Simulation summary

## AlGeP (P3m1, #156)
r2SCAN results
D_calc: 3.380 g cm⁻³
average nearest-neighbor distance: 2.379 angstrom
lattice parameter a: 3.920 angstrom
cell length c: 9.641 angstrom
avg. NN distance at the Ge site (4 neighbors): 2.423 angstrom

## ordered BeHg0.5Zn0.5Se2 (Cm, #8), +5.4% shear strain between [100] and [010]
r2SCAN results
static dielectric constant ε0: 11.3

## Ga6NP5 (Pmm2, #25)
r2SCAN results
calculated direct band gap: 0.556 eV

## Mg2HgZn3O6 (P3m1)
TM results
remark: doubtful: it includes the strain energy of another functional's geometry
formation enthalpy: -1.62 eV atom⁻¹

## RhNaTe2 (P-3m1, #164)
revM06 results
calculated band gap: 2.06 eV

## ordered Cs1.5Rb0.5PdTe2 (C2, #5)
PET-OMAD-S+D3(BJ) (machine-learned potential) results
formation enthalpy: -0.78 eV atom⁻¹

## Sc2O2Te (P-3m1)
PBEsol results
formation enthalpy: -2.78 eV atom⁻¹

## ordered Sr0.5Ca0.5O2 (P2/c, #13)
HSEsol results
V/N: 13.4 Å³ per atom

## Ti2Ge3C5 (P3m1)
PET-MAD-S 1.6 (machine-learned potential) results
remark: without LO-TO splitting
highest Γ-point phonon frequency: 755 cm^-1

## ordered In0.25Al0.75P0.25Sb0.75 (R3m, #160), -2% uniaxial strain along [11-20]
HSE06 results
V/N: 28.1 Å³ per atom

## NiAuCo (I4mm, #107)
PBEsol results
lowest Γ-point phonon frequency excluding acoustic modes (imaginary reported as negative): 113.7 cm^-1

## Cu6AuGe (P-6m2, #187)
HSE06 results
remark: doubtful: it includes the strain energy of another functional's geometry
formation enthalpy: -0.04 eV atom⁻¹

## Sn2As2Te5 (P-3m1, #164), +2% biaxial strain in the (0001) plane, other dimensions held
HSE06 results
calculated direct band gap: 0.331 eV

## Sn2Pb3MgSe6 (P3m1, #156), +5.4% shear strain between [11-20] and [1-100]
r2SCAN results
remark: without LO-TO splitting
highest Γ-point phonon frequency: 251 cm^-1

## ordered Mg0.5Zn0.5Ga3 (P4/mmm, #123)
r2SCAN results
lattice parameter a: 4.031 angstrom
cell length c: 8.556 angstrom
D_calc: 6.067 g cm⁻³
average nearest-neighbor distance: 2.851 angstrom

## Pb2GeS2Se (I4/mmm)
PET-MAD-S 1.6 (machine-learned potential) results
V/N: 25.5 Å³ per atom